Crystal; Space group; Functional; Modulus of rigidity [GPa]; Modulus of elasticity in tension [GPa]
Ba3 Na1 O6 Ru1; #167; r²SCAN; 46; 118
Cu2 S2 Si1 Te2 Zn1; #5; r²SCAN; 32; 83
As4 Cu6 S12 Zn3; #1; r2SCAN+rVV10; 31; 82
Ba3Y2O6; I4/mmm; r²SCAN; 37; 99